DFT results

trigonal ScZrCr$_{4}$ (#164) was studied in r2SCAN, where its volume equals 17.4 Å³/atom.